r2SCAN meta-GGA run on orthorhombic GaIn₂La₆Ge (#22) finished: volume = 30.2 Å³/atom
OFR2 run on tetragonal BiNiPd₆ (#123) finished: volume = 15.3 Å³/atom